DFT results

Formula, Space group, System, Functional, Calculated band gap [eV], measured
rhombohedral CaSe (calcium selenide), #160, at the lattice parameters of SrSe, GW (G0W0@HSE06), 3.69, "unstrained CaSe (phase not stated): band gap = 3.85 eV (2 K, indirect, X-Γ)"
tetragonal AgAlSnS4 (silver aluminum tin sulfide), #82, at the lattice parameters of AgAlSnSe4, r2SCAN+D3(BJ)-ATM+SOC, 1.79, -